First-principles data

- clean W(110) vs. amorphous SiO2 with 4.1 OH/nm², initial uptake of HfCl4 after the inhibitor 1-hexyne (100 Pa; a layer with a one-molecule gap in each cell wherever it stays), precursor partial pressure 10 Pa: transition-state theory on r²SCAN+rVV10 (no better than guessing on published processes) (remark: this method missed its lab check on sticking probabilities; first steps on ideal surfaces, not a film's selectivity; one patch of a glass that a learned potential made; the limits are for a further step that takes 1 s or no time; the slab has a lower form; this approach missed its lab check on selectivity; uptake on W(110) is rough) lower bound on log10(r_uptake on W(110) / r_uptake on SiO2) at 250 °C -14.6, lower bound on log10(r_uptake on W(110) / r_uptake on SiO2) at 350 °C -15.1, upper limit of log10(R_W(110)/R_SiO2) for uptake at 250 °C -13.3, upper limit of log10(R_W(110)/R_SiO2) for uptake at 350 °C -11.8
- CH3C(CH2)OH adsorbed on Al/Co-terminated CoAl(110): r²SCAN+rVV10//rev-vdW-DF2 (remark: the same calculation in rev-vdW-DF2 missed its lab check on binding energies; the slab's lower magnetic state isn't used) adsorption Gibbs free energy ΔG_ads(T, p) at T = 200 °C and p = 10 Pa, harmonic approximation -0.51 eV, adsorption Gibbs free energy ΔG_ads(T, p) at T = 300 °C and p = 10 Pa, harmonic approximation -0.21 eV, adsorption Gibbs free energy ΔG_ads(T, p) at T = 400 °C and p = 10 Pa, harmonic approximation 0.07 eV
- single Bi atom on a pristine 2D GaS sheet, one monolayer thick and freestanding, adsorption minimum, periodically repeated 64-atom sheet: HSE06+rVV10 on r²SCAN+rVV10 geometries highest occupied molecular orbital (HOMO) energy with respect to the vacuum on the atom's side of the sheet -5.58 eV, E_LUMO − E_vac (atom side) -3.63 eV
- Ga-Zn-O in the amorphous phase (Ga:Zn at. ratio 5:1), O atom (neighbours Ga at 1.97 Å (which has 5 O), Ga at 1.97 Å (5 O), Ga at 2.03 Å (4 O), Zn at 2.14 Å (5 O); 2.9 Å from the defect) at an O vacancy (charge +1; the missing O was bonded to 2 Ga and 2 Zn; nearest metals Ga at 2.0 Å, Ga at 2.1 Å, Zn at 2.5 Å, Zn at 2.7 Å and Ga at 3.1 Å): HSE06 on r²SCAN geometries (remark: not checked against measurements; a learned potential made the glass; this form is never the stable one in HSE06) isotropic component of the ¹⁷O hyperfine tensor -112 MHz, principal ¹⁷O hyperfine coupling constant of smallest magnitude -100 MHz, oxygen-17 principal hyperfine parameter A of intermediate magnitude -101 MHz, largest-magnitude ¹⁷O A-tensor principal component -135 MHz
- Ga-Zn-O in the amorphous phase (Ga:Zn at. ratio 2:1), Ga atom (bonded to 4 O; 3.02 Å from the defect) at an O vacancy (charge 0; the missing O was bonded to 1 Ga and 2 Zn; nearest metals Zn at 1.3 Å, Ga at 1.8 Å, Zn at 2.8 Å, Ga at 3.0 Å and Zn at 3.1 Å): DFT (r2SCAN) (remark: not checked against measurements; a learned potential made the glass; includes a lasting rearrangement of the glass; with the core hole its sign may differ) initial-state ΔBE(Ga 1s) vs. the Ga mean in the defect-free film 0.53 eV, Ga 1s BE shift (initial state only, same atom, defective minus pristine) 0.21 eV
- V_O near the a-HfO2/a-InGa3Zn2O8 interface, interface 2, depth 0.9 Å into a-HfO2, CN(Hf) = 2, CN(Zn) = 1: HISS (remark: one site in one model; shallow levels aren't counted; a lower structure may be missing) q for E_VBM ≤ E_F ≤ E_CBM in a-InGa3Zn2O8 2 e
- isolated system of one neutral ruthenium atom and one neutral rhodium atom, lowest-energy spin-unrestricted solution found: scalar-relativistic Hartree-Fock (remark: unlike r2SCAN's) net number of unpaired spins at a separation of 0.7 Å 5, net number of unpaired spins at a separation of 0.8 Å 5, net number of unpaired spins at a separation of 1 Å 5
- the reaction ZrI3* → ZrI2* + I* on Si-terminated ZrSi2(021) (axes c < a < b): rev-vdW-DF2 stretched Zr-I bond length in the TS geometry (bond breaking) 3.53 Å, abs(ν_imag) at the TS, rigid slab 52 1/cm, net QTAIM charge on the adsorbate in the transition state -0.02 e, E_ZPE(TS) − E_ZPE(IS) -0.01 eV
- uncovered, distorted (100) face of TaN in its cubic phase, surface Ta atom (bonded to 5 N, and to O and C of the adsorbate; 0.6 Å below the adsorbate-free surface's top heavy atom; one of 2 alike) beside intact adsorbed Mo(CO)6, surface coverage 0.65 nm⁻²: PBEsol ΔSCF on r²SCAN+rVV10 geometries (remark: its lab check passed, but had no case like this; the thin slab distorts; the surface is metastable, as it has a lower form; the slab is probably too thin, so it may be 0.4 eV off) Ta 4f7/2 binding energy shift relative to the substrate peak 0.05 eV
- rock-salt MgO, Ni interstitial (Ni_i), atoms exchanged with reservoirs of the pure elements: hybrid DFT (HSE06) (remark: a lower state may be missing; a hybrid suits this metal reservoir poorly; not checked against measurements) formation energy ΔE_f with the Fermi level at the center of the bandgap 6.54 eV, equilibrium charge state for a mid-gap Fermi level 1 e, formation energy in the +3 charge state with the Fermi level at the valence band maximum 1.28 eV, formation energy in the +2 charge state with the Fermi level at the valence band maximum 1.33 eV, formation energy in the +1 charge state with the Fermi level at the valence band maximum 3.27 eV, formation energy in the 0 charge state with the Fermi level at the valence band maximum 7.54 eV
- HCl on the hydroxylated (111) surface of cubic bixbyite In2O3, 3.4 bridging OH nm⁻², coverage 0.56 per nm², reacted: split into Cl (on In) and H (on O), 1 Cl-H bond opened: r²SCAN+rVV10 (remark: not checked against measurements; other products may be lower) reactive adsorption energy from the gas (negative if exothermic) -2.00 eV
- methyl-modified amorphous SiO2 (SiOCH surrogate, 2.8 Si-CH3 and 1.4 OH groups/nm²) with O-H* converted to O-MoO2Br* by MoO2Br2 through HBr elimination, reaction MoO2Br* + H2 → MoHOBr(OH)*, in-plane cell area 1.45 nm², pressure of the gas 10 Pa: transition-state theory on HSE06-D3(BJ)//r²SCAN+rVV10 (remark: not checked against measurements; one patch of a glass that a learned potential made; the slab may have a lower form; with estimated vibrations) log10(k/s⁻¹) from the adsorbed state at 250 °C -5.2